Within hybrid DFT (HSE06), a complex of a substitutional Al impurity at the Zr site and a substitutional Ta impurity at the Hf site in hafnium zirconium oxide HfZrO₄ [#7] (polar orthorhombic phase, Hf and Zr in alternate (001) planes, charge +1, spin 1/2, about C1 symmetry, nucleus: O with 1 Ta at 2.04 Å and 2 Zr at 2.04 to 2.33 Å, 2.67 Å from the atom with the most spin) (remark: a lower, rearranged state exists) is found to have a principal ¹⁷O hyperfine value (smallest in size) of -0.52 MHz, a principal ¹⁷O hyperfine value (middle in size) of -0.69 MHz, a principal ¹⁷O hyperfine value (largest in size) of -26.6 MHz and a core-polarization part of the isotropic ¹⁷O hyperfine coupling of 7.19 MHz.
Within HSE06 at r²SCAN's lattice, Na on Zn's site next to S on O's site in wurtzite ZnO [P63mc] (charge +3, C1 but nearly Cs symmetry) (remark: further local modes may be missing) is found to have a mean distance from S to 2 O neighbours (for the defect's S) of 1.611 Å.
Within r²SCAN+rVV10, the non-polar Pbcn phase of HfO₂ with 6.25% of the cations replaced by Y and 1.56% of the O sites vacant for charge compensation (clamped to the polar phase's (001) plane at -3% biaxial strain, in its own lowest orientation, one quasi-random Hf30Y2O63 cell) (remark: not checked against measurements) is found to have a shortest edge of the pseudocubic cell of 4.883 Å, a middle edge of the pseudocubic cell of 5.087 Å and a longest edge of the pseudocubic cell of 5.757 Å.
An O atom (neighbours Ga at 1.99 Å (which has 5 O), Ga at 2.01 Å (6 O), In at 2.17 Å (5 O), In at 2.49 Å (6 O); 2.28 Å from the defect) at an O vacancy with one H 2.3 Å away (charge 0; as H on metal; the missing O was bonded to 2 In and 1 Ga; the metals nearest to the vacant site are Ga at 1.6 Å, In at 1.9 Å, In at 3.3 Å, In at 3.4 Å and Ga at 3.6 Å) in amorphous 2:3:1 indium-gallium-zinc oxide was studied in DFT (r2SCAN) (remark: a learned potential made the glass; this form is never the stable one in HSE06), where its net s spin on the atom (in its PAW sphere) equals 0.006 electrons and its net p spin on the atom (in its PAW sphere) equals 0.074 electrons.